First-principles data

Formula & Symmetry & Functional & Formation enthalpy [eV per atom] \\
\hline
Rb2SnO2S & Cmcm & r²SCAN+rVV10 & -1.66 \\